(101)-oriented alpha-cristobalite SiO<sub>2</sub> with a silanol number of 4.9 OH/nm2 (all single silanols), reaction O-InMe2* + H → O-InMe(CH2)* + H2 (hydrogen abstraction by a radical; following O-H* + InMe3 → O-InMe2* + CH4; the grafted In is bonded to one O and one OH of the surface), 1.63 nm² cell | r2SCAN+rVV10 | calculated E<sub>gap</sub> (thin slab, incl. surface states, before reaction): 5.19 eV | calculated HOMO–LUMO gap of the thin slab at the TS (including surface states): 2.46 eV | calculated E<sub>LUMO</sub> − E<sub>HOMO</sub> of the thin slab after the step (surface states counted, any volatile product removed): 3.13 eV
Si(100)-(2×1), with one F on each dimer atom, etch step (*Si)2(*SiF)Si• + HCl(g) → (*Si)2(*SiF)SiCl + H(g) (the dangling bond taking Cl from HCl), 1.18 nm² cell | HSE06-D3(BJ)//r2SCAN+rVV10 (remark: its k-points omit Γ, so the gap may be too wide) | calculated electronic gap of the starting thin slab model, counting surface states: 1.44 eV | highest occupied level of the slab relative to the vacuum level before reaction: -6.73 eV | vacuum-aligned LUMO level of the starting slab: -5.29 eV | calculated HOMO–LUMO gap of the thin slab at the transition state, including surface states: 1.65 eV | calculated post-step slab gap (thin slab, incl. surface states, free of gaseous products): 1.89 eV | vacuum-aligned highest occupied level of the product slab, free of gaseous products: -7.04 eV